[r²SCAN+rVV10] α-cristobalite SiO2(101) with 4.9 single silanols per nm², reaction Zn-O-H* + AlMe3 → Zn-O-AlMe2* + CH4 (next cycle's ligand exchange; following O-H* + ZnMe2 → O-ZnMe* + CH4 and then O-ZnMe* + H2O → O-Zn(OH)* + CH4; the grafted Zn is bonded to one O and one OH of the surface), 1.63 nm² cell (remark: not checked against measurements; includes a rearrangement after desorption): desorption energy of the gaseous product = -0.10 eV